DFT results

ZnAlAsSe (R3m), (112̄0)-oriented surface
functional: the study of adsorption in HSE06 (starting from r²SCAN's structures)
adsorption energy of O by HSE06: 0.26 eV
adsorption energy of S by HSE06: 0.02 eV
adsorption energy of O less that of S by HSE06: 0.24 eV

sigma-phase Ta₂Ir, (100)-oriented surface
functional: the study of adsorption in HSE06 (starting from r²SCAN's structures)
adsorption energy of O by HSE06: -2.492 eV